the study of adsorption in HSE06 (starting from r²SCAN's structures) gives the (010) surface of BaWO4 (P21/c) a ΔE_ads(OH) at the HSE06 level of 2.14 eV.